First-principles data

- Ba$_{2}$YZrO$_{6}$ (Fm$\bar{3}$m, cubic): r²SCAN m(O) 0.17 μ_B
- Fe6RhPd12 (R-3): r²SCAN m(Fe) 3.37 μ_B, m(Rh) 0.95 μ_B
- Fe$_{6}$CoRu (R$\bar{3}$m, rhombohedral): r²SCAN m(Co) 1.99 μ_B, m(Ru) 0.88 μ_B
- BaEuCu$_{2}$S$_{2}$F$_{2}$ (P4mm, tetragonal): r²SCAN m(Eu) 6.72 μ_B
- FeNi$_{2}$P (Pnma, orthorhombic): r²SCAN m(Fe) 2.90 μ_B, m(Ni) 0.18 μ_B
- Sc$_{2}$Fe$_{2}$Co$_{15}$ (R$\bar{3}$m, rhombohedral): r²SCAN m(Sc) -0.41 μ_B, m(Fe) 2.93 μ_B
- AuVTe4 (P21/c): r2SCAN+rVV10 m(Au) -0.07 μ_B, m(V) 2.16 μ_B
- tetragonal Cl5Hg2U (I4/mmm): r2SCAN+rVV10 m(U) 1.57 μ_B
- V$_{2}$CrCoIr$_{2}$Al$_{2}$ (P$\bar{4}$m2, tetragonal): r²SCAN m(V) 0.78 μ_B, m(Cr) -1.84 μ_B, m(Co) 1.51 μ_B
- Sr$_{2}$Ir$_{3}$O$_{9}$ (I23, cubic): r²SCAN m(Ir) 0.29 μ_B
- NiCu (I4$_{1}$/amd, tetragonal): r²SCAN m(Ni) 0.53 μ_B
- Fe2NiCuN (P4/mmm): r²SCAN m(Fe) 2.57 μ_B, m(Ni) 0.34 μ_B, m(Cu) 0.06 μ_B, m(N) 0.05 μ_B